First-principles data

| Compound | Space group | System | Functional | Calculated minimum direct band gap [eV] |
|---|---|---|---|---|
| CO2 phase III | - | uniaxially strained by -1.2% along [100] | DD-r2SCANH | 12.38 |
| ZnCdMg2S4 | Cm, No. 8 | at 3 GPa | ωB97X | 8.081 |